First-principles data

[r2SCAN+rVV10] atomic N adsorbed on bare TiN(111), ending in Ti, coverage 1.08 per nm² (remark: the slab's magnetism is unchecked; the slab's magnetism is probably much exaggerated): shortest N-Ti bond length between adsorbate and surface = 1.92 Å